{"formula": "interstitial Bi in fluorinated silica glass (SiOF) containing 7% F", "case": "net charge +2, Fermi energy at midgap, cell average over ground-state sites", "xc": "r2SCAN", "remark": "not checked against measurements; the glass is a bond-switching model", "E_sol vs. bulk Bi [eV]": 4.30, "solution energy relative to a free Bi atom [eV]": 2.02}
{"formula": "C2H4* → CH2CH* + H* on Al/Sc-terminated Al3Sc(111)", "xc": "harmonic transition-state theory on rev-vdW-DF2", "remark": "this method missed its lab check on barriers", "base-10 logarithm of the forward reaction rate constant in s⁻¹ at 200 °C": 3.7, "base-10 logarithm of the forward reaction rate constant in s⁻¹ at 300 °C": 5.3, "base-10 logarithm of the forward reaction rate constant in s⁻¹ at 400 °C": 6.5, "log10 of the site-normalized backward rate constant in s⁻¹ at unit coverages, 300 °C": 5.8, "log10 of the reaction probability per incident gas molecule at 300 °C": -3.0}
{"formula": "a-TiO2 with an OH site density of 4.1 sites/nm²", "case": "reaction Mo(cht)(CO)3 → Mo(cht)(CO)2* + CO (Mo(cht)(CO)3 = tricarbonyl(cycloheptatriene)molybdenum), 1.46 nm² supercell, gas pressure 10 Pa", "xc": "transition-state theory on r2SCAN+rVV10", "remark": "this method missed its lab check on sticking probabilities; one patch of a glass that a learned potential made; with estimated vibrations", "log10 of net reaction events per site per second at 150 °C, disregarding competing reactions": -8.5, "log10 of net reaction events per site per second at 250 °C, disregarding competing reactions": -7.2, "log10 of net reaction events per site per second at 350 °C, disregarding competing reactions": -6.3, "log10 of net reaction events per site per second at 450 °C, disregarding competing reactions": -5.7}
{"formula": "clean (0001) surface of ruthenium", "case": "(1,3-cyclohexadiene)(p-cymene)ruthenium adsorbed on a full inhibitor layer of butanethiol (bound by BuSH → C4H9S* + ½ H2; 5.7 per nm²), less one molecule per cell,, slab cell with a surface area of 1.57 nm²", "xc": "r2SCAN+rVV10", "minimum distance between hydrogen atoms of the molecule and hydrogen atoms of the inhibitors [Å]": 2.14, "vertical distance of the precursor's Ru above the undisturbed layer's highest heavy atom [Å]": 2.7, "net Bader charge on the adsorbed molecule [e]": 0.01}
{"formula": "a-InGaZnO4", "case": "O atom (bonded to 2 In, 1 Ga and 1 Zn; 3.86 Å from the defect) at interstitial H (charge +1; as a hydroxyl; nearest metals Ga at 2.3 Å, In at 2.6 Å, Ga at 2.6 Å, Zn at 2.7 Å and Ga at 2.9 Å)", "xc": "r2SCAN", "remark": "such values missed their lab check; a learned potential made the glass", "C_Q (e²qQ/h) of ¹⁷O [MHz]": -2.41, "EFG tensor asymmetry": 0.56}
{"formula": "low quartz (SiO2)", "case": "carbon–phosphorus complex (C_Si–P_Si), charge state +1", "xc": "r2SCAN", "QTAIM charge of a single Si atom 3.2 Å away from the defect centre [e]": 3.23, "QTAIM charge of a single Si atom 3.5 Å away from the defect centre [e]": 3.24, "QTAIM charge of a single Si atom 3.6 Å away from the defect centre [e]": 3.23, "QTAIM charge of a single Si atom 3.9 Å away from the defect centre [e]": 3.23, "QTAIM charge of a single Si atom 4.0 Å away from the defect centre [e]": 3.23, "QTAIM charge of a single Si atom 4.7 Å away from the defect centre [e]": 3.23}
{"formula": "clean TiN(100) surface", "case": "reaction [C2H3O2]* + MoF6 → F* + [C2H3O2]MoF5* at a full inhibitor layer of acetic acid (bound by AcOH → C2H3O2* + ½ H2; 5.6 per nm²), less one molecule per cell,, 1.78 nm² supercell, gas pressure 10 Pa", "xc": "transition-state theory on rev-vdW-DF2//r2SCAN+rVV10", "remark": "not checked against measurements; other bonds change too; with estimated vibrations", "log10 k_r (reverse reaction, k_r in s⁻¹) at 400 °C": 10.6}
{"formula": "Al3Li", "sg": "Pm-3m", "case": "Cl on Al's site", "xc": "RPBE + defect scattering theory", "remark": "not checked against measurements", "Δρ_0/c in the dilute limit [μΩ cm per at.%]": 11.9}